Computed values

compound, case, theory, distance between the Mo-Mo neighbours that the load stretches most (at the highest stress) [Å], "radius of the largest void, to the nearest nucleus (at the highest stress) [Å]", largest lateral slip between neighbouring atoms (at the highest stress) [Å]
Si substituting for Mo at the Σ3 (111)[1-10] symmetric tilt grain boundary in bcc Mo, "one Si atom per 0.17 nm² of boundary, pulled along its normal at 0 K with the lateral lattice held, 30-site bicrystal 4.5 Å across at its narrowest with boundaries 14 Å apart, strain counted from the clean bicrystal's length", r2SCAN, 3.71, 2.3, 0.4